ZnSnAsSb in #9, Pb at the Sn position (Pb_Sn), 1 in every 8 substituted
functional: hybrid DFT (HSE06)
theoretical largest energy gap near the Fermi level: 0.299 eV
theoretical gap between the highest occupied and lowest unoccupied levels: 0.299 eV

(010) Sr2Ag2ZrS5 surface in #12, slab thickness = 5.8 Å
functional: optB88-vdW
remark: doubtful: the gap is so narrow that the bands may be crossed or inverted
theoretical lowest direct bandgap: 0.148 eV